Computed values

K3YBi2Te6 [C2/m] was studied in HSE06, where its calculated minimum direct band gap equals 2.46 eV, its calculated band gap with SOC equals 1.49 eV and its calculated minimum direct band gap with spin-orbit coupling equals 1.70 eV.